Simulation summary

| compound | space group | system | theory | result |
|---|---|---|---|---|
| Ge₃Sn₃N₈ | C2 | Al atom occupying a Ge lattice site (Al(Ge)) (site 1 of 2), dopant: Al, 8.33% | DFT-PBEsol | total magnetic moment per cell 1 μB; largest single-site spin moment (m_max) 0.152 μB |
| magnesium zinc oxide (MgZnO₂) | P3m1 | neutral Zn-site vacancy (V(Zn)) (site 3 of 3), supercell size: 36 atoms | vdW-DF-cx | total magnetic moment per cell 1.969 μB; largest single-site spin moment (m_max) 0.436 μB |
| hafnium tin oxide (HfSnO₄) | P2₁/m | neutral Hf-site vacancy (V(Hf)), supercell size: 24 atoms | optB88-vdW | total magnetic moment per cell 4 μB; largest single-site spin moment (m_max) 0.709 μB |
| Ba₂F₂BrCl | P4mm | - | DFT-PBEsol | lattice parameter a 4.407 Å; cell length c 7.294 Å |